Calculated properties

r²SCAN run on tetragonal BaSbS₂F (space group P4/nmm) finished: formation energy = -1.89 eV/atom
r²SCAN run on orthorhombic Rb₂Al₂O₇H₆ (space group Aea2) finished: formation energy = -1.90 eV/atom
r²SCAN run on Hf4Ti2C3Sb3 (space group C2/c) finished: formation energy = -0.80 eV/atom
r²SCAN run on cubic Zn₂₀Os₂U (space group Fd3̄m) finished: formation energy = -0.12 eV/atom
r2SCAN+rVV10 run on Hg2As3Cl (space group C2/c) finished: formation energy = -0.28 eV/atom
r²SCAN run on orthorhombic Pt₂Pd₂P (space group Ccc2) finished: formation energy = -0.35 eV/atom
r²SCAN run on tetragonal Ni₃Co (space group P4/mmm) finished: formation energy = 0.00 eV/atom
r²SCAN run on NbReSi (space group Ima2) finished: formation energy = -0.57 eV/atom
r²SCAN run on La2Pt6SiSb (space group Pmmn) finished: formation energy = -1.04 eV/atom
r²SCAN run on orthorhombic Eu₂Si₅N₈ (space group Pmn2₁) finished: formation energy = -1.38 eV/atom
r²SCAN run on Zr12PtIn3 (space group P4/mmm) finished: formation energy = -0.33 eV/atom
r²SCAN run on monoclinic Pt₄Fe₃W₂ (space group C2/m) finished: formation energy = -0.19 eV/atom
r²SCAN run on trigonal PtSbSe (space group P3m1) finished: formation energy = -0.39 eV/atom
r²SCAN run on BaSeF6 (space group R-3m) finished: formation energy = -2.67 eV/atom
r2SCAN+rVV10 run on tetragonal TiLi₂Rb₂S₄ (space group P4₂/mcm) finished: formation energy = -1.59 eV/atom
r²SCAN run on orthorhombic BeMo₃TaB₃ (space group Amm2) finished: formation energy = -0.58 eV/atom